Computed values

r²SCAN run on intermetallic WCr (space group Imma) finished: stiffness coefficient c44 = 169 GPa, stiffness coefficient c55 = 115 GPa, stiffness coefficient c66 = 114 GPa